compound; case; theory; remark; result
bare AlN(10-10); ordered monolayer of the alcohol C10H5F17O (R-OH → RO* + H*, R = 1H,1H,2H,2H-perfluorodecyl, H* on a surface anion), 3.24 molecules per nm², 1 per cell; optB88-vdW on rev-vdW-DF2 geometries; not checked against measurements; SAM formation energy per molecule vs the unfunctionalized surface and gas-phase precursor (negative if exothermic) -4.38 eV
bare rutile GeO2(110); ordered monolayer of the alcohol C8H18O (R-OH → RO* + H*, R = octyl, H* on a surface anion), 2.8 molecules per nm², 1 per cell; r2SCAN+rVV10 on rev-vdW-DF2 geometries; "not checked against measurements; sensitive to the slab's thickness"; SAM formation energy per molecule vs the unfunctionalized surface and gas-phase precursor (negative if exothermic) -2.31 eV
clean Pd(111); ordered monolayer of the phosphonic acid C18H39O3P (R-PO(OH)2 → RPO3H* + ½ H2, R = octadecyl), 5.09 molecules per nm², 1 per cell; optB88-vdW on rev-vdW-DF2 geometries; "not checked against measurements; r2SCAN+rVV10's magnetism here may be an artefact"; SAM formation energy per molecule vs the unfunctionalized surface and gas-phase precursor (negative if exothermic) -2.96 eV
Ge(100)-(2×1), with one H on each dimer atom; ordered monolayer of the alkene C8H7F9 (Ge-H* + R-CH=CH2 → Ge-CH2CH2R*, R = 1H,1H,2H,2H-perfluorohexyl), 3.13 molecules per nm², 2 per cell; BEEF-vdW on rev-vdW-DF2 geometries; not checked against measurements; SAM formation energy per molecule vs the unfunctionalized surface and gas-phase precursor (negative if exothermic) -1.63 eV
bare RuAl(110); ordered monolayer of the thiol C6HF5S (R-SH → RS* + ½ H2, R = pentafluorophenyl), 3.99 molecules per nm², 2 per cell; rev-vdW-DF2; "not checked against measurements; r2SCAN+rVV10's magnetism here may be an artefact; a packing with broken molecules is lower, so the layer may not last"; "SAM formation energy per molecule vs the unfunctionalized surface and gas-phase precursor (negative if exothermic) -2.17 eV; areal reaction energy ΔE/A (uncoated surface and gas as reference, ΔE < 0 favorable) -8.7 eV/nm²"
bare monoclinic ZrO2(001); ordered monolayer of the sulfonic acid C12H26O3S (R-SO3H → RSO3* + H*, R = dodecyl, H* on a surface anion), 3.73 molecules per nm², 1 per cell; BEEF-vdW on rev-vdW-DF2 geometries; "not checked against measurements; the surface may rebuild to a lower form"; SAM formation energy per molecule vs the unfunctionalized surface and gas-phase precursor (negative if exothermic) -2.81 eV
clean Rh(111); ordered monolayer of the phosphonic acid C6H7O3P (R-PO(OH)2 → RPO3* + H2, R = phenyl), 4.6 molecules per nm², 2 per cell; r2SCAN+rVV10 on rev-vdW-DF2 geometries; not checked against measurements; "SAM formation energy per molecule vs the unfunctionalized surface and gas-phase precursor (negative if exothermic) -1.39 eV; WF of the uncoated surface 5.25 eV"
bare (101)-oriented anatase TiO2 substrate; ordered monolayer of the carboxylic acid C8H8O2 (R-COOH → RCOO* + H*, R = benzyl, H* on a surface anion), 5.17 molecules per nm², 2 per cell; BEEF-vdW on rev-vdW-DF2 geometries; not checked against measurements; SAM formation energy per molecule vs the unfunctionalized surface and gas-phase precursor (negative if exothermic) -0.80 eV
clean TiN(100) surface; ordered monolayer of the thiol C6H5F9S (R-SH → RS* + ½ H2, R = 1H,1H,2H,2H-perfluorohexyl), 3.2 molecules per nm², 2 per cell; BEEF-vdW on rev-vdW-DF2 geometries; not checked against measurements; "SAM formation energy per molecule vs the unfunctionalized surface and gas-phase precursor (negative if exothermic) -1.40 eV; WF of the uncoated surface 3.15 eV"
clean Ni(111); ordered monolayer of the phosphonic acid C2H7O3P (R-PO(OH)2 → RPO3H* + ½ H2, R = ethyl), 3.21 molecules per nm², 1 per cell; r2SCAN+rVV10 on rev-vdW-DF2 geometries; not checked against measurements; "SAM formation energy per molecule vs the unfunctionalized surface and gas-phase precursor (negative if exothermic) -1.96 eV; WF of the uncoated surface 5.01 eV"
bare Ru(0001); ordered monolayer of the phosphonic acid C6H6F9O3P (R-PO(OH)2 → RPO3H* + ½ H2, R = 1H,1H,2H,2H-perfluorohexyl), 2.27 molecules per nm², 1 per cell; r2SCAN+rVV10 on rev-vdW-DF2 geometries; not checked against measurements; "SAM formation energy per molecule vs the unfunctionalized surface and gas-phase precursor (negative if exothermic) -2.33 eV; WF of the uncoated surface 5.16 eV"
clean Co(0001); ordered monolayer of the phosphonic acid C12H24F3O3P (R-PO(OH)2 → RPO3H* + ½ H2, R = 12,12,12-trifluorododecyl), 3.81 molecules per nm², 1 per cell; optB88-vdW on rev-vdW-DF2 geometries; not checked against measurements; SAM formation energy per molecule vs the unfunctionalized surface and gas-phase precursor (negative if exothermic) -3.12 eV
bare Ag(111); ordered monolayer of the phosphonic acid C6H7O3P (R-PO(OH)2 → RPO3* + H2, R = phenyl), 3.97 molecules per nm², 2 per cell; r2SCAN+rVV10 on rev-vdW-DF2 geometries; not checked against measurements; "SAM formation energy per molecule vs the unfunctionalized surface and gas-phase precursor (negative if exothermic) -0.38 eV; WF of the uncoated surface 4.55 eV"
bare rutile SnO2(110); ordered monolayer of the sulfonic acid C12H26O3S (R-SO3H → RSO3* + H*, R = dodecyl, H* on a surface anion), 2.33 molecules per nm², 1 per cell; rev-vdW-DF2; "not checked against measurements; sensitive to the slab's thickness"; "SAM formation energy per molecule vs the unfunctionalized surface and gas-phase precursor (negative if exothermic) -3.79 eV; areal reaction energy ΔE/A (uncoated surface and gas as reference, ΔE < 0 favorable) -8.8 eV/nm²"
bare tetragonal SrTiO3(001), SrO-ended; ordered monolayer of the amine C8H19N (R-NH2 → RNH2*, R = octyl), 3.3 molecules per nm², 1 per cell; optB88-vdW on rev-vdW-DF2 geometries; not checked against measurements; SAM formation energy per molecule vs the unfunctionalized surface and gas-phase precursor (negative if exothermic) -1.61 eV
bare hexagonal La2O3(0001); ordered monolayer of the thiol C10H5F17S (R-SH → RS* + H*, R = 1H,1H,2H,2H-perfluorodecyl, H* on a surface anion), 3.74 molecules per nm², 2 per cell; optB88-vdW on rev-vdW-DF2 geometries; "not checked against measurements; includes a rearrangement of the surface"; SAM formation energy per molecule vs the unfunctionalized surface and gas-phase precursor (negative if exothermic) -2.47 eV